First-principles data

formula  symmetry  system  method  remark  result  measured
Fe₃CoPt₄  P4/mmm, tetragonal  -  DFT-PBEsol  -  aggregate shear-wave velocity VS 2.684 km/s; Debye temperature (elastic) 376.5 K  -
V₂W  Fd-3m, cubic  neutral vanadium-on-W antisite, supercell of 24 atoms  DFT-r2SCAN  -  D(E) averaged from about 0.4 eV below to about 0.4 eV above EF 0.529 states/eV per atom  -
RbGaPH  P3m1, trigonal  Ba_Rb, site fraction 1/9  DFT-HSE06  -  computed largest spacing between adjacent energy levels near the Fermi level 2.115 eV; computed E_LUMO − E_HOMO 0.000 eV  -
Sc10Sb3Te3  P-62m  -  r2SCAN+SOC  -  D(E) averaged from about 0.4 eV below to about 0.4 eV above EF 0.758 states/eV per atom  -
Fe₂CrO₅  C2/c, monoclinic  -  DFT-HSE06  doubtful: the cells may be in different spin or electronic states, so their differences needn't come from the stated change  max. atomic spin moment ms 2.409 μ_B  -
Zn3Ga2Ge3N8  Cmm2  Pb substituting for Ga (site 1 of 2), 1 in 4  r2SCAN+SOC  -  D(E) averaged from about 0.4 eV below to about 0.4 eV above EF 0.081 states/eV per atom  -
Ga₃AlSeTe₅  Cm, monoclinic  Sb_Se, site fraction 1/5  r2SCAN+rVV10  -  total spin moment ms of the cell 1 μ_B; max. atomic spin moment ms 0.346 μ_B  -
SrCa₃Ru₂Ga₂  Cm, monoclinic  -  PET-OMAD-S (machine-learned potential)  -  formation energy per atom -0.21 eV atom⁻¹  -
Na₂PdH₄  I4/mmm, tetragonal  (100) slab, 13.1 Å slab  DFT-r2SCAN  -  conduction band minimum below the vacuum level 3.36 eV  -
AgCuSnTe3  P21/m  neutral H interstitial, 24-atom cell  r2SCAN-L  -  D(E) averaged from about 0.4 eV below to about 0.4 eV above EF 0.374 states/eV per atom  -
Ga₃Al₃AsSb₅  Pm, monoclinic  Sn_Ga (site 1 of 3), site fraction 1/6  DFT-HSE06  doubtful: it includes the strain energy of another functional's geometry  energy of substitution 1.28 eV  -
Ba₂CaMoO₆  C2/m, monoclinic  (010) slab, 11.7 Å slab  DFT-PBEsol  -  surface formation energy 0.91 J/m2  -
MoO2  Fm-3m  -  DFT (LDA)  -  net magnetic moment μ 0.00 μB per atom  -
Al₂₁SiP₁₁As₉  P3, trigonal  -  DFT-r2SCAN  -  computed largest spacing between adjacent energy levels near the Fermi level 1.585 eV; computed E_LUMO − E_HOMO 0.000 eV  -
BaRh₂In  P6₃/mmc, hexagonal  -  DFT-HSE06  doubtful: it includes the strain energy of another functional's geometry  formation energy per atom -0.45 eV atom⁻¹  -
Y₄PtAu₃  Pmm2, orthorhombic  -  SG4  -  D(E) averaged from about 0.4 eV below to about 0.4 eV above EF 0.678 states/eV per atom  -
Zr₄In₂N  I4₁/amd, tetragonal  -  DFT-HSE06  -  D(E) averaged from about 0.4 eV below to about 0.4 eV above EF 0.449 states/eV per atom  -
Y₂Ni₂Cu₃  C2/m, monoclinic  (100) slab, 13.2 Å slab  BEEF-vdW  -  electron work function 3.32 eV  -
rutile magnesium fluoride  P4₂/mnm, tetragonal  -  PBE0  -  B0 100 GPa  bulk modulus = 99.6 GPa (rutile, isothermal, ultrasonic)
Fe3Co3PdNi9  Pm  Ag substituting for Co (next to 1 Co, 2 Fe, 7 Ni and 2 Pd), 1 in 6  DFT-r2SCAN  -  energy of substitution 0.96 eV  -
Mg₂Pt₆B  Fm-3m, cubic  Mg_Pt[0], supercell of 36 atoms  AM05  -  D(E) averaged from about 0.4 eV below to about 0.4 eV above EF 0.343 states/eV per atom  -
Nb₄NiPt₃  Fmm2, orthorhombic  -  PET-OMat-S (machine-learned potential)  -  formation energy per atom -0.50 eV atom⁻¹  -
KNaPdSe2  Cmc21  (110) surface, 14.3 Å film  DFT-HSE06  -  computed smallest direct gap 0.159 eV  -
Pd₃CuGa₂  Ibam, orthorhombic  (010) slab, 19.7 Å slab  DFT-r2SCAN  doubtful  D(E) averaged from about 0.2 eV below to about 0.2 eV above EF 0.310 states/eV per atom  -